Simulation summary

According to DFT-PBEsol, a neutral Hg interstitial in CdHg2Zn2Te5 in Imm2 (30-atom cell, from the pure elements) has a formation energy E_f of 1.4 eV. According to DFT-r2SCAN, HfZrTi₂Si₄ in Pm (remark: doubtful: it includes the strain energy of another functional's geometry) has an enthalpy of formation of -0.8 eV per atom. At the DFT-PBE level, Ni₃PtGe₂Si₂ in Pm shows a theoretical density of 8.613 g/cm3, an average nearest-neighbor distance ⟨d_NN⟩ of 2.346 Å, a lattice constant a of 5.388 Å, a b-axis lattice constant of 3.482 Å, a c-axis lattice parameter of 5.885 Å and a β (conventional cell) of 90.13 °. At the HSE06@PBE level, BiSbS3 in P21/m shows a calculated lowest direct band-gap energy E_dir of 0.943 eV. According to PBE0, a neutral W vacancy (next to 6 Se) in WSSe in P-6m2 (24-atom cell) has a total magnetic moment per cell of 0.000 μ_B and a largest local magnetic moment (spin contribution) of 0.000 μ_B. At the SevenNet-0+D3(BJ) (machine-learned potential) level, a sheet of BiSbTe3 in C2/m (1 layer) shows a cleavage energy of 0.4 J/m^2. According to GFN1-xTB (tight binding), a neutral S vacancy (next to 2 Nb and 1 W) in a sheet of NbWS4 (36-atom cell) has a DOS near E_F (about ±0.4 eV) of 0.507 states/eV per atom. At the rVV10 level, ScSnGeSbTe₅ in P3m1 shows an enthalpy of formation of -0.4 eV per atom. According to DFT-PBEsol, a (001) slab of Ca₂VN₃ in C2/c (film 5.7 angstroms in thickness) has an average nearest-neighbor distance ⟨d_NN⟩ of 1.945 Å, a film thickness t from the outermost nuclear positions of 4.673 Å and a smallest interatomic separation of 1.702 Å. According to PET-OMat-S (machine-learned potential), a (110) slab of Fe₄Co in I4/m (film 13.3 angstroms in thickness) has a specific surface energy of 2.6 J/m^2. According to DFT-PBE, TeSe₅ in P1 (remark: doubtful: it relaxed to a cell whose proportions differ from the given one's by over 8%) has a cell volume per atom of 30 A^3/atom. At the vdW-DF-cx level, a (112̄0) slab of 9R Li (film 7.7 angstroms in thickness) shows a DOS near E_F (about ±0.4 eV) of 0.485 states/eV per atom.